Simulation summary

* FrBiF6 [R-3]: DFT-r2SCAN magnetic moment 0.00 μB/atom